First-principles data

ωB97M-V//ωB97X-D3(BJ) run on gaseous Al(SH)3, name: tris(sulfanyl)aluminium finished: change in the cation's energy on relaxing from the neutral's geometry = -0.56 eV
DD-PBE0 run on interstitial hydrogen in amorphous indium gallium zinc oxide (In:Ga:Zn = 1:1:2), 162-atom sample no. 3 (remark: a learned potential made the glass; not checked against measurements) finished: transition level below conduction band (+1/-1, between each charge's most stable site, counting only the hydride at -1) = -0.53 eV, transition level below conduction band (+1/-1, between each charge's most stable site) = -0.34 eV
rev-vdW-DF2 run on Ru(C6H4F3S)(C5H5) (solid), molecular crystal, space group P-1, 2 formula units per primitive cell (remark: this method missed its lab check on differences between like compounds; melting and decomposition are ignored; this method overstates metal-organics' vapor pressures, on average over tenfold; this functional's sublimation energies depend on the pseudopotentials) finished: log10 of the vapor pressure in Pa (25 °C) = 0.1, log10 of the vapor pressure in Pa (75 °C) = 2.4, log10 of the vapor pressure in Pa (125 °C) = 4.1, sublimation temperature at a vapor pressure of 1 Torr = 341 K
DFT (r2SCAN) run on silicon at the coincidence-lattice interface of molybdenum (110) with the tantalum-terminated (0001) face of WC-type TaN, one solute atom per 1.05 nm², matched at 15:14 surface cells, rotated by 0.4°, TaN strained by 1.4% and -0.7% (remark: this method missed its lab check; an idealized interface, with no sites tried inside the TaN; the host has moments that may be an artifact) finished: Rice-Wang change in the work of separation per solute atom (negative if embrittling) (solute on the TaN fracture surface) = 0.05 eV, change in the work of separation per area (solute on the TaN fracture surface) = 0.01 J/m²
HSE06 on r2SCAN geometries run on amorphous In-Ga-O with In:Ga = 1:2, In atom (bonded to 6 O at 2.01 to 2.55 Å), defect-free, quenched sample 1 (remark: such values missed their lab check, which had only other elements; a learned potential made the glass) finished: quadrupole coupling C_Q of ¹¹⁵In = -254 MHz
PBEsol + non-self-consistent spin-orbit coupling on rescaled r2SCAN geometries run on tantalum phosphide (TaP) (I41md, tetragonal), free-standing (001) slab, 1.71 nm thick,, 12 atomic layers, unlike faces with the top one Ta-terminated, 300 K, current along the more conductive in-plane <100> axis (remark: not checked against measurements; functionals differ widely on its moments) finished: ballistic conductance per width (Fermi level shifted by -0.2 eV) = 10.5 G₀/nm, ballistic conductance per width (Fermi level shifted by -0.1 eV) = 11.0 G₀/nm, ballistic conductance per width (Fermi level shifted by +0.1 eV) = 8.61 G₀/nm, ballistic conductance per width (Fermi level shifted by +0.2 eV) = 6.79 G₀/nm
DFT (r2SCAN) run on LaRu2P2 (I4/mmm, tetragonal), r2SCAN structure finished: mean Fermi velocity = 5.32 ×10⁵ m/s
DFT (r2SCAN) run on amorphous phase of In-Ga-Zn-O with 3:1:1 cation stoichiometry, H atom (of a hydroxyl; nearest O at 1.009 and 1.69 Å; its O has In at 2.20 Å (which has 5 O), In at 2.21 Å (6 O), In at 2.38 Å (6 O)) at interstitial H (charge +1; as a hydroxyl; nearest metals In at 2.6 Å, In at 2.6 Å, In at 2.8 Å, In at 2.9 Å and In at 3.1 Å) (remark: such values missed their lab check, which had only other elements; a learned potential made the glass) finished: quadrupole coupling C_Q of ²H = 0.178 MHz, field-gradient asymmetry η = 0.03
harmonic transition-state theory on rev-vdW-DF2 run on reaction MoCpN* → Mo(Cp)* + N* on Mo/N-terminated β-Mo2N(001) (remark: this method missed its lab check on barriers) finished: log10 of the forward rate constant in s⁻¹ (200 °C) = 7.0, log10 of the forward rate constant in s⁻¹ (300 °C) = 8.1, log10 of the forward rate constant in s⁻¹ (400 °C) = 8.9, log10 of the backward rate constant in s⁻¹ (300 °C, per site at unit coverages) = 8.5
PBEsol on HSE06 geometries run on zinc-blende InP (F-43m), vacancy of In next to a vacancy of P, charge +1, spin 1/2, about Cs symmetry, nucleus: In with 4 P at 2.52 to 2.62 Å, 6.36 Å from the atom with the most spin, mean of 2 alike (remark: the isotropic part lacks core polarization) finished: isotropic ¹¹⁵In hyperfine coupling a = 36.5 MHz, axial ¹¹⁵In hyperfine coupling b (A∥ = a + 2b) = 5.88 MHz
RPBE//rev-vdW-DF2 run on loss of one Br atom from adsorbed SiBr2N(CH3)2 to the surface, forming SiBrN(CH3)2* and Br*, on Si-terminated WSi2(112) in the tetragonal phase (remark: not checked against measurements) finished: reaction energy (each species adsorbed separately) = -0.40 eV
HSE06-D3(BJ)//r2SCAN+rVV10 run on wurtzite CoO(0001) with 5.7 bridging OH per nm² (a model of cobalt's native oxide), reaction MoCl5 → MoCl5* (between the inhibitors) at a full inhibitor layer of aniline (bound by aniline + OH* → C6H6N* + H2O; 3.6 per nm²), 1.40 nm² cell (remark: not checked against measurements; its electronic state is in doubt; the top may be a constrained point on the way into the layer) finished: transition-state energy (relative to the separated reactants) = -1.19 eV
a collision-limit estimate on ωB97M-V//PBE0-D3(BJ) run on gas-phase reaction P(SiH3)3 → P(SiH3)2 + SiH3 (remark: not checked against measurements) finished: log10 of an upper bound on the high-pressure rate constant in s⁻¹ (200 °C) = -15.9, log10 of an upper bound on the high-pressure rate constant in s⁻¹ (300 °C) = -9.8, log10 of an upper bound on the high-pressure rate constant in s⁻¹ (400 °C) = -5.6
PBEsol on r2SCAN geometries run on pentatitanium trisilicide (Ti5Si3) (P63/mcm, hexagonal), Li substituting for Ti, the lowest of the inequivalent sites, rich limits set by the pure elements or spontaneous vacancies, ignoring other compounds (remark: not checked against measurements) finished: solution energy (Ti-rich, Li from bulk Li) = 1.56 eV, solution energy (Si-rich, Li from bulk Li) = 0.22 eV
PBEsol ΔSCF on r2SCAN+rVV10 geometries run on bare amorphous HfO2, surface O atom (bonded to 3 Hf; 2.7 Å below the surface's top heavy atom; one of 11 alike) (remark: its lab check passed, but had no case like this; one small patch, and a learned potential made the glass) finished: core-level O 1s binding energy (from the vacuum level, calibrated to one measured line) = 535.76 eV, core-level O 1s binding-energy shift (relative to the substrate's own line) = -0.01 eV
transition-state theory on CCSD(T)//ωB97M-V run on gas-phase reaction Ag(OEt) → Ag(OH) + C2H4 (remark: not checked against measurements) finished: log10 of the high-pressure rate constant in s⁻¹ (200 °C) = -9.0, log10 of the high-pressure rate constant in s⁻¹ (300 °C) = -5.1, log10 of the high-pressure rate constant in s⁻¹ (400 °C) = -2.4
LDA on r2SCAN+rVV10 geometries run on a shorted capacitor of tetragonal (P4mm) PbTiO3 (001) between SrO-ended SrRuO3(001) electrodes, 25 cation planes thick, ending in TiO2, cubic perovskite SrRuO3 strained to fit the film, abrupt single-domain model (remark: the same calculation in r2SCAN+rVV10 missed its lab check; sensitive to spin; carriers spilled into the film in r2SCAN+rVV10, so barriers and fields reflect a pinned band edge, not the interface; includes any change in the interface's bonding) finished: change in the electron barrier on polarization switching (pointing away from the electrode minus toward it) = 1.62 eV
hybrid DFT (HSE06) run on an O vacancy with 2 N in place of 2 O beside it near the interface of amorphous HfO2 on amorphous In3GaZn2O8, 0.1 Å into the amorphous HfO2 from interface 1 (remark: one site in one model; the glass itself may hold the carrier; the defect moves or rebonds away from this site; includes a wider rearrangement of the stack; this method missed its lab check) finished: transition level above valence band of amorphous In3GaZn2O8 (+3/0) = 1.76 eV
B2GP-PLYP-D3(BJ)//ωB97X-D3(BJ) run on electron-induced dipolar dissociation of gaseous IrFCl into Cl⁻ and IrF⁺ (remark: not checked against measurements) finished: thermochemical threshold energy at 0 K = 9.97 eV
RPBE on r2SCAN geometries run on Al on Ta's site in amorphous TaN, mean over sites (remark: not checked against measurements; a learned potential made the glass; some hops don't start from their lowest state; sites were chosen for an easy hop of the host's atom) finished: binding energy to a neighbouring Ta vacancy (positive if they attract) = 0.18 eV, activation energy of the vacancy hop relative to Ta's own (barrier difference less binding) = -1.45 eV
ωB97M-V//ωB97X-D3(BJ) run on the gas-phase dissociation Ni(PF3)3⁻ → Ni(PF3)2 + PF3⁻ (remark: not checked against measurements) finished: dissociation energy at 0 K = 3.44 eV
r2SCAN+rVV10 run on wurtzite-type Al0.67Sc0.33N with yttrium substituted on 4.17% of the cation sites, stress-free, one quasi-random Al30Sc16Y2N48 cell, uniform polarization reversal through the layered hexagonal structure (remark: not checked against measurements) finished: switching barrier = 88.9 meV per formula unit, energy of the reversed state relative to the start, with the dopants left in place = 1.3 meV per formula unit
ωB97M-V//ωB97X-D3(BJ) run on gas-phase dissociative electron attachment e⁻ + AsCl2(NHtBu) → AsCl(NHtBu)⁻ + Cl (remark: not checked against measurements) finished: thermochemical threshold energy at 0 K = 1.90 eV
scalar-relativistic PBE0 run on isolated Na⁰–Al⁰ atom pair, lowest electronic state found, relative to the separate atoms (remark: not checked against measurements) finished: interaction energy (0.1 Å apart) = 10695.5 eV, interaction energy (0.125 Å apart) = 7512.9 eV, interaction energy (0.15 Å apart) = 5555.8 eV, interaction energy (0.2 Å apart) = 3321.1 eV, interaction energy (0.25 Å apart) = 2108.8 eV, interaction energy (0.3 Å apart) = 1396.2 eV
RPBE//rev-vdW-DF2 run on the reaction CCHCCH2O* + O* → CCHCCHO* + OH* on Ru(10-11) (remark: not checked against measurements) finished: reaction energy (each species adsorbed separately) = 0.15 eV
HSE06-D3(BJ)//r2SCAN+rVV10 run on H-terminated Si(001)-(2×1), reaction SiCl2(g) + H* → SiHCl2* (insertion in a surface bond) at a surface Ge atom next to Si, 2.36 nm² cell (remark: not checked against measurements) finished: adsorption energy before reaction (negative if bound) = -0.78 eV, reaction energy (from the separated reactants to the product) = -2.30 eV
ωB97M-V/SMD//B3LYP-D4 run on aqueous oxidation of the Si-Si bond of Si(SiH3)F2-SiH3 (a cluster model of silicon) by peracetic acid with HF, 3 further explicit waters, etchant at 1 mol/L, its parts already together, multistep oxidation (remark: this method missed its lab check) finished: electronic energy of the reactant complex relative to the separated reactants = -33.3 kJ/mol, electronic energy of the first transition state relative to the separated reactants (Si-O forms and H transfer) = -19.0 kJ/mol, electronic energy of the intermediate relative to the separated reactants (adduct) = -27.2 kJ/mol, electronic energy of the second transition state relative to the separated reactants (Si-O forms, Si-Si breaks, O-O breaks and H transfer) = 1.9 kJ/mol, electronic energy of the product complex relative to the separated reactants = -613.9 kJ/mol
PBE0-D3(BJ) on r2SCAN+rVV10 geometries run on amorphous phase of Na2Si2O5, reaction Na-O + H2O → Na-OH + H-O of one molecule with one Na-O bond, at one 2.23 Å bond picked as typical, with the attacked Na bonded to 5 O, and the leaving O to 1 Si and 3 Na at angles of 97°, 97° and 134° to the bond (remark: a learned potential made the glass; the attacked bond doesn't fully break) finished: calculated gap of the cell at Γ (at the transition state) = 5.70 eV, calculated gap of the cell at Γ (in the product) = 5.72 eV
r2SCAN+rVV10 run on a single Rh adatom on bare C54-TiSi2(001) (remark: this method missed its lab check on metal adatoms; the adatom is metastable, as it's lower once it enters or rearranges the surface; the thin slab distorts; the surface is metastable, as it has a lower form) finished: adsorption energy from the free atom (negative if bound) = -6.342 eV
r2SCAN ΔSCF on r2SCAN+rVV10 geometries run on amorphous SiO2 with 4.1 OH per nm², N atom (bonded to 2 C and Hf; one of 3 alike) of intact adsorbed Hf(NEtMe)4, coverage 0.69 per nm² (remark: not checked against measurements; one small patch, and a learned potential made the glass; the surface is metastable, as it has a lower form; at best metastable, as a reacted form is lower) finished: core-level N 1s binding-energy shift (relative to N bonded to 2 C and Hf in gaseous Hf(NEtMe)4) = 0.26 eV, initial-state part of the N 1s shift (relative to N bonded to 2 C and Hf in gaseous Hf(NEtMe)4) = 0.82 eV, final-state (screening) part of the N 1s shift (relative to N bonded to 2 C and Hf in gaseous Hf(NEtMe)4) = -0.56 eV
PBE0-D3(BJ)//ωB97X-D3(BJ) run on gas-phase reaction Ru(cyclo[CHCHCHCHN])(EtCp) + SiF(OSiH3)3 → Ru(EtCp)F + Si(OSiH3)3(cyclo[NCHCHCHCH]), second reactant: a molecular model of a fluoride; surface modeled: silica (remark: not checked against measurements) finished: reaction enthalpy at 298 K = 232.3 kJ/mol
HSE06+D3(BJ) run on S vacancy near the interface of amorphous Al2O3 on single-layer MoS2, 1.5 Å into the monolayer MoS2 from interface 1, total charge +1, reaction: H in the S vacancy → the vacancy + H on a nearby anion (remark: one path at one site in one model; an end point may not be fully relaxed; the path dips below its end; not checked against measurements) finished: reverse barrier = 2.56 eV, reaction energy (final less initial state) = -0.76 eV